{"formula": "Mo4GdRb5O16", "sg": "P2/m", "xc": "Boltzmann equation in r2SCAN+U", "remark": "without scattering by spins", "κL,max/κL,min at room temperature from the r²SCAN+U phonon BTE": 1.12, "κ_lat along the lowest-conductivity axis (T = 300 K, BTE, r²SCAN+U) [W/(m·K)]": 0.65, "average lattice thermal conductivity at room temperature from the Boltzmann transport equation with r2SCAN+U [W/(m·K)]": 0.69, "average κ_lat (r2SCAN+U, 300 K, grain size 50 nm) [W/(m·K)]": 0.60}
{"formula": "orthorhombic TiGd2O5", "xc": "Boltzmann equation in r2SCAN+U", "remark": "without scattering by spins", "κL,max/κL,min at room temperature from the r²SCAN+U phonon BTE": 1.80, "κ_lat along the lowest-conductivity axis (T = 300 K, BTE, r²SCAN+U) [W/(m·K)]": 5.27, "isotropically averaged lattice contribution to the thermal conductivity at room temperature (DFT+U, r2SCAN functional) [W/(m·K)]": 6.80}
{"formula": "ScMoO4", "sg": "Pbcn", "xc": "Boltzmann equation in r2SCAN+U", "remark": "without scattering by spins", "κL,max/κL,min at room temperature from the r²SCAN+U phonon BTE": 1.14, "κ_lat along the lowest-conductivity axis (T = 300 K, BTE, r²SCAN+U) [W/(m·K)]": 6.19, "isotropically averaged lattice contribution to the thermal conductivity at room temperature (DFT+U, r2SCAN functional) [W/(m·K)]": 6.51}
{"formula": "MoCrO4", "sg": "C2/m", "xc": "Boltzmann equation in r2SCAN+U", "remark": "without scattering by spins", "κL,max/κL,min at room temperature from the r²SCAN+U phonon BTE": 1.84, "κ_lat along the lowest-conductivity axis (T = 300 K, BTE, r²SCAN+U) [W/(m·K)]": 12.23, "isotropically averaged lattice contribution to the thermal conductivity at room temperature (DFT+U, r2SCAN functional) [W/(m·K)]": 18.16}